Crystal	Case	Functional	Remark	G_rel of the product complex (25 °C, reference: infinitely separated reactants) [kJ/mol]
Ge-Se bond oxidation in an aqueous medium with H2O2 as the oxidizing agent (GeSe represented by a GeH2(OH)-SeGeH3 cluster)	3 further explicit waters, etchant at 1 mol/L, multistep oxidation	PBE0-D3(BJ)/SMD//B3LYP-D4	this method missed its lab check	-167.5
aqueous-phase scission of the titanium–oxygen bond in Ti(OH)3-OTi(OH)3 (a molecular model for TiO2) by the HF2⁻ ion	4 further explicit waters, etchant at 1 mol/L, a path on which the metal first binds the new group	PBE0-D3(BJ)/SMD//B3LYP-D4	this method missed its lab check; includes the metal's uptake of water; the metal may hold too few waters; forms with a further bridge, which can be much lower, were left out	-25.5
Si–Ge oxidation reaction between HO2⁻ and the Si(OH)3–Ge(SiH3)3 molecular cluster model of SiGe in aqueous solution	3 further explicit waters, etchant at 1 mol/L, multistep oxidation	LC-ωPBE-D3(BJ)/SMD//B3LYP-D4	this method missed its lab check	-441.5
HF-mediated Si–O bond scission in the SiO2 model cluster SiF3-OSiH3 in water	2 further explicit waters, etchant at 1 mol/L, associative path	ωB97M-V/C-PCM//B3LYP-D4	this method missed its lab check	22.4
aqueous cleavage of the Si-As bond of SiH2(OH)-AsH2 (a cluster model of arsenic-doped silicon) by water (helped by NH3)	3 further explicit waters, etchant at 1 mol/L, associative path	LC-ωPBE-D3(BJ)/SMD//B3LYP-D4	this method missed its lab check	-41.3
combined attack of HF and H3O⁺ in water that cleaves the Ti–N bond of the oxidized titanium nitride surface model Ti(OH)3-NH2	3 further explicit waters, etchant at 1 mol/L, its parts already together, a path on which the metal first binds the new group	ωB97M-V/C-PCM//B3LYP-D4	this method missed its lab check; includes the metal's uptake of water; the metal may hold too few waters	-132.9
the aqueous cleavage of the Si-N bond of SiF3-N(SiH3)2 (a cluster model of silicon nitride) by H3PO4	4 further explicit waters, etchant at 1 mol/L, associative path	r2SCAN-D4/SMD//B3LYP-D4	this method missed its lab check	-16.2
HF-mediated W–O bond scission in the WO3 model cluster WO2(OH)-OWO2OH in water	6 further explicit waters, etchant at 1 mol/L, a path on which the metal first binds the new group	ωB97M-V/SMD//B3LYP-D4	this method missed its lab check; includes the metal's uptake of water; the metal may hold too few waters; forms with a further bridge, which can be much lower, were left out	-61.5